DFT results

Crystal; Symmetry; System; Theory; net magnetic moment μ [μB/atom]
L12 Pt3Ni; Pm-3m, no. 221; +6.75% shear deformation between [110] and [001]; r2SCAN+rVV10; 0.4